We ran r2SCAN+rVV10 with HSE06 band edges on cubic BaF2 (110) deposited on tetragonal CuAlTe2 (110) and found that its hole barrier from the film into the substrate is -5.17 eV and its electron barrier from the substrate into the film is 1.56 eV.

When rhombohedral GaF3 (10-14) deposited on rhombohedral LaSb5O12 (10-14) is calculated with r2SCAN+rVV10 with HSE06 band edges, the hole barrier from the film into the substrate is -3.16 eV and the electron barrier from the substrate into the film is -0.107 eV.

We ran r2SCAN+rVV10 with HSE06 band edges on cubic Al (100)/cubic K2S (111), lattice match 2 (remark: this method failed a lab check: a barrier's change between two metals on one substrate) and found that its n-type SBH is 2.66 eV and its p-type SBH is 0.697 eV.

We ran r2SCAN+rVV10 on cubic BaF2 (110) deposited on orthorhombic LaYO3 (001) and found that its shortest interatomic distance across the interface is 2.31 Å.

We ran DFT-r2SCAN on the Ga2AsSb (001)/Pt interface and found that its γ_int is -1.03 J/m2.

We ran r2SCAN+rVV10 on rhombohedral PdCoO2 (01-12) deposited on hexagonal Ti (10-10) and found that its W_sep is 4.96 J/m2, its shortest interatomic distance across the interface is 1.90 Å and its contact potential across the interface is 1.10 eV.

We ran r2SCAN+rVV10 with HSE06 band edges on monolayer Sb2Te3 on Tl(10-10) (remark: this method failed a lab check: a barrier's change between two contacts, against spectra) and found that its n-type SBH is -0.294 eV and its p-type SBH is 1.03 eV.

When P63mc ZnO(0001)B on P63/mmc WSe2(0001), fit 2 is calculated with r2SCAN+rVV10, the W_sep is 0.609 J/m2 and the shortest interatomic distance across the interface is 2.76 Å.

When cubic Al (111) deposited on cubic K2Te (111) is calculated with r2SCAN+rVV10 (remark: this method failed a lab check: work of separation), the W_sep is 0.341 J/m2.

We ran r2SCAN+rVV10 with HSE06 band edges on tetragonal Mo2B (101)/hexagonal AlN (11-20) (remark: this method failed a lab check: a barrier's change between two metals on one substrate) and found that its n-type SBH is 2.38 eV and its p-type SBH is 3.27 eV.

We ran r2SCAN+rVV10 with HSE06 band edges on Fm-3m Xe(111) on Fm-3m Mg2Sn(111) and found that its hole barrier from the film into the substrate is -5.02 eV and its electron barrier from the substrate into the film is 1.90 eV.

We ran r2SCAN+rVV10 with HSE06 band edges on tetragonal Hf2Si (101)/hexagonal AlN (10-10) (remark: this method failed a lab check: a barrier's change between two metals on one substrate) and found that its n-type SBH is 2.14 eV and its p-type SBH is 3.50 eV.

When cubic Rb2O (111) deposited on cubic NaH (100), lattice match 2 is calculated with r2SCAN+rVV10 with HSE06 band edges, the hole barrier from the film into the substrate is 2.47 eV and the electron barrier from the substrate into the film is 0.321 eV.

In the lab, Ni on Al2O3 (α) shows a work of adhesion of 0.645 J/m² (solid metal, hydrogen atmosphere, high temperature, contact angle). We ran r2SCAN+rVV10 on the Ni (001)–Al2O3 (01−12) (corundum type) interface (remark: this method failed a lab check: a work of adhesion's change between two substrates) and found that its W_sep is 1.61 J/m2, its interfacial work of adhesion (bounded above by 2γ of the metal) is 1.61 J/m2 and its wetting angle θ is 117 °.

We ran DFT-r2SCAN on stage-1 C6Li and found that its bulk elastic modulus is 161 GPa.

When HfSi on Si is measured, the Schottky barrier for electrons is 0.53 eV (n-type, highest reported value). We ran r2SCAN with HSE06 band edges on the Si (111)/HfSi interface and found that its n-type SBH is 0.187 eV and its p-type SBH is 0.932 eV.

We ran r2SCAN+rVV10 with HSE06 band edges on cubic KBr (100) deposited on tetragonal Li2CN2 (101) and found that its hole barrier from the film into the substrate is -1.48 eV and its electron barrier from the substrate into the film is -0.878 eV.

When cubic Al (111) deposited on rhombohedral Zn2SiO4 (21-31), lattice match 3 is calculated with r2SCAN+rVV10, the shortest interatomic distance across the interface is 1.81 Å and the interfacial dipole is -0.0245 eV.

When tetragonal Hf3LiRe2 (P4/nmm, no. 129) is calculated with DFT-r2SCAN, the magnetic moment is 0.00 Bohr magnetons per atom.

We ran DFT-r2SCAN on monoclinic Hg4O16PbSn3Zn4 (P2, no. 3) and found that its magnetic moment is 0.00 Bohr magnetons per atom.

When orthorhombic Ga (001) deposited on hexagonal GaN (11-20) is calculated with r2SCAN+rVV10, the shortest interatomic distance across the interface is 1.94 Å and the interfacial dipole is -0.135 eV.

We ran r2SCAN+rVV10 with HSE06 band edges on Pm-3m BaNbO3(111) on R-3 CaSnF6(01-12) (remark: this method failed a lab check: a barrier's change between two metals on one substrate) and found that its n-type SBH is 0.430 eV and its p-type SBH is 7.54 eV.

When cubic RbI (110) deposited on orthorhombic Sr2PdO3 (001) is calculated with r2SCAN+rVV10 with HSE06 band edges, the hole barrier from the film into the substrate is -1.71 eV and the electron barrier from the substrate into the film is 0.865 eV.

When Fm-3m LiF(100) on P4mm BaTiO3(100) is calculated with r2SCAN+rVV10 with HSE06 band edges, the hole barrier from the film into the substrate is -2.59 eV and the electron barrier from the substrate into the film is 5.98 eV.